Computed values

attack of aqueous HF2⁻, accompanied by NH4⁺, that breaks the Ge–Ge bond of the Ge cluster model GeH(OH)2-GeH3, 3 extra explicit H2O, [preassociated etchant] = 1 M, associative mechanism
functional: ωB97M-V/SMD//B3LYP-D4
remark: this method missed its lab check; the change with temperature is unreliable; ωB97M-V's barriers for Ge and SiGe are far above those from measured etch rates
Gibbs energy barrier at 80 °C (largest rise from the reactants or any minimum reached first): 143.4 kJ/mol
log10 of the Eyring rate per bond in s⁻¹ (80 °C, 1 mol/L of preassociated etchant): -8.3

Si-O bond breaking by F⁻ in the water-solvated Si(OSiH3)(CH3)2-OSiH3 cluster model of a low-dielectric-constant organosilicate, 3 additional explicit water molecules, 1 M etchant, associative mechanism
functional: ωB97M-V/SMD//B3LYP-D4
remark: this method missed its lab check; the change with temperature is unreliable
Gibbs energy barrier at 80 °C (largest rise from the reactants or any minimum reached first): 94.5 kJ/mol
log10 of the Eyring rate per bond in s⁻¹ (80 °C, 1 mol/L of etchant): -1.1